Q: What does GGA-PBE give for the (100) facet of MnCoB₂ in Pmn2₁, No. 31 (6.0 Å film)?
A: The mean distance to the nearest neighbour is 1.926 Å, the distance between the film's outermost nuclei is 4.645 Å and the shortest distance between two atoms is 1.768 Å.

Q: What does r2SCAN meta-GGA give for a (110) film of MgAg2La (about 10 Å thick (on the ordered crystal's own axes), with Ca for the outermost La)?
A: The work function is 2.81 eV.